With transition-state theory on optB88-vdW//r2SCAN+rVV10, we obtain for the reaction [C2H5S2]* + HfCl4 → Cl* + [C2H5S2]HfCl3 at a full inhibitor layer of 1,2-ethanedithiol (bound by ethanedithiol + OH* → C2H5S2* + H2O; 3.3 per nm²) on amorphous HfO2 with 6.7 OH per nm² (1.19 nm² cell, gas at 10 Pa) (remark: not checked against measurements; an unconfirmed saddle; one patch of a glass that a learned potential made; the separated products may be too high; with estimated vibrations) a log10 of the net rate per site in s⁻¹, ignoring competing reactions (150 °C) of 4.1, a log10 of the net rate per site in s⁻¹, ignoring competing reactions (250 °C) of 4.0 and a log10 of the net rate per site in s⁻¹, ignoring competing reactions (350 °C) of 3.8.
With transition-state theory on rev-vdW-DF2//r2SCAN+rVV10, we obtain for the reaction Mo(CO)5* + H2 → Mo(CO)5(H2) (which leaves the surface) on methylated amorphous SiO2 (a model of SiOCH), with 2.8 Si-CH3 and 1.4 OH per nm², carrying the product of Mo(CO)6 → Mo(CO)5* + CO (1.45 nm² supercell, gas pressure 10 Pa) (remark: not checked against measurements; one patch of a glass that a learned potential made; the slab may have a lower form) a log10 of the net rate per site in s⁻¹, ignoring competing reactions (150 °C) of -0.9, a log10 of the net rate per site in s⁻¹, ignoring competing reactions (250 °C) of 0.1, a log10 of the net rate per site in s⁻¹, ignoring competing reactions (350 °C) of 0.7 and a log10 of the net rate per site in s⁻¹, ignoring competing reactions (450 °C) of 1.2.
Calculations on the reaction [C2H5S]* + Ru(tmm)(CO)3 → [C2H5S]Ru(tmm)(CO)2* + CO (Ru(tmm)(CO)3 = tricarbonyl(trimethylenemethane)ruthenium) at a full inhibitor layer of diethyl disulfide (bound by Et2S2 → 2 C2H5S*; 2.8 per nm²), less one molecule per cell, on bare (100) face of TiN (1.78 nm² supercell, gas pressure 10 Pa) with transition-state theory on optB88-vdW//r2SCAN+rVV10 (remark: not checked against measurements; a higher saddle may lie on the way; from a constrained structure, not a true saddle; other bonds change too; with estimated vibrations) yield a log10 of the net rate per site in s⁻¹, ignoring competing reactions (150 °C) of -20.5, a log10 of the net rate per site in s⁻¹, ignoring competing reactions (250 °C) of -16.7 and a log10 of the net rate per site in s⁻¹, ignoring competing reactions (350 °C) of -14.1.
With transition-state theory on rev-vdW-DF2//r2SCAN+rVV10, we obtain for the reaction [C5H7O2]* + Ru(chd)(CO)3 → [C5H7O2]Ru(chd)(CO)2* + CO (Ru(chd)(CO)3 = tricarbonyl(1,3-cyclohexadiene)ruthenium) at a full inhibitor layer of acetylacetone (enol) (bound by Hacac → C5H7O2* + ½ H2; 2.7 per nm²) on pristine Cu(111) (1.48 nm² supercell, gas pressure 10 Pa) (remark: not checked against measurements; a structure isn't fully relaxed; from a constrained structure, not a true saddle; the final products' energy is unknown; with estimated vibrations) a log10 of the net rate per site in s⁻¹, ignoring competing reactions (150 °C) of -22.4, a log10 of the net rate per site in s⁻¹, ignoring competing reactions (250 °C) of -18.2 and a log10 of the net rate per site in s⁻¹, ignoring competing reactions (350 °C) of -15.3.